Task: estimate the r2SCAN, initial state alone result for trigonal Al7In5N7 (P3m1) (element: N).
Answer: average N 1s binding energy in the initial-state approximation 395.46 eV and span of 1s core-level energies over all nitrogen sites without final-state effects 1.04 eV

Q: What does r2SCAN, initial state alone give for cubic Hf3MgN4 (Pm-3m) (element: N)?
A: The average N 1s binding energy in the initial-state approximation is 396.99 eV and the span of 1s core-level energies over all nitrogen sites without final-state effects is 0.72 eV.